Computed values

α-cristobalite SiO2(101) surface with 4.9 single silanol groups per nm², Mn atom (in CHMnO2; bonded to O, and to 3 O of the surface) of the adsorbed product of the step O-Mn(EtCp)* + HCOOH → O-Mn(O2CH)* + EtCpH (earlier: Mn(EtCp)2 binds at O-H and loses EtCp as EtCpH), surface coverage 0.61 nm⁻² by PBEsol ΔSCF on r2SCAN+rVV10 geometries (remark: its lab check passed, but had no case like this; its calibration, in a metal, may not carry over; the product may have lower forms; less sure, as electrons probably drifted into a level that the hole pulls down; about the mean of a spin-split line; less sure for a transition metal in a compound) => BE(Mn 2p3/2) relative to E_vac of the surface prior to adsorption (single-line experimental calibration) 647.04 eV